First-principles data

According to PBEsol, ordered In0.5Al0.5TiSb2 (R3m) has a magnetization M of 0.2 μB/atom. According to MACE-MPA-0+D3(BJ) (machine-learned potential), the copper silver chloride Cu3AgCl4 (I-42m) (+1.6% biaxial strain in the (001) plane, other dimensions held) has a total energy per atom referenced to zero strain of 2.998 meV atom⁻¹ and a half-trace of the in-plane stress tensor (compression negative) of 1.401 GPa. At the GW (G0W0 from r2SCAN) level, Be2Cd2ZnHgS6 (Cm) (+1.5% shear strain between [100] and [010]) shows a calculated energy gap of 2.5 eV. At the r2SCAN+rVV10 level, LaAgMoWO8 (I-4) shows a calculated energy gap of 2.9 eV. According to r2SCAN, intermetallic Ti2MoSn (Ama2) (remark: doubtful) has a resistivity ρ at 300 K of 206 uOhm cm. According to HSE03, the strontium gold indium germanide SrAuIn2Ge (I4mm) (+1% uniaxial strain along [110], other dimensions held) has a calculated energy gap of 0.0 eV. At the rVV10 level, CoSn (P63/mmc) shows a formation enthalpy of 0.0 eV per atom. When CoSn (P6/mmm) is measured, the formation enthalpy is -7 kcal/mol (298 K). At the r2SCAN level, intermetallic Pt2Co3 (R-3m) (remark: without LO-TO splitting) shows a highest-frequency Γ mode without LO–TO splitting of 277 1/cm. According to r2SCAN, Al3BN2Sb2 (Cm) has an average volume per atom of 16 A^3/atom. At the HSE06 level, intermetallic Ru2CoNi2 (C2/m) (remark: doubtful: the cell isn't fully relaxed) shows a calculated energy gap of 0.0 eV. At the LDA level, K2Ti2F4Br3Cl (I4mm) (remark: doubtful: it includes the strain energy of another functional's geometry) shows a formation enthalpy of -2.7 eV per atom. According to PBEsol, MgAl2Se3S (Cm) has a polycrystalline transverse sound velocity of 2.400 km/s and a Debye temperature ΘD from the average sound velocity of 276.8 K. According to HSE06, CdZn3Hg2S5Se (Cm) (+2.4% biaxial strain in the (001) plane) (remark: without LO-TO splitting) has a highest-frequency Γ mode without LO–TO splitting of 307 1/cm. According to PBEsol, intermetallic Ni5Au (P4/mmm) (remark: without LO-TO splitting) has a highest-frequency Γ mode without LO–TO splitting of 280 1/cm. According to rVV10, Zr2MoSe3Te3 (P3m1) has an elastic tensor component C33 of 47.34 GPa, an elastic tensor component C44 of 15.88 GPa and a ν (Hill average) of 0.230. At the LDA level, AsAt3 (R-3) (at 3 GPa) (remark: without LO-TO splitting) shows a highest-frequency Γ mode without LO–TO splitting of 194 1/cm.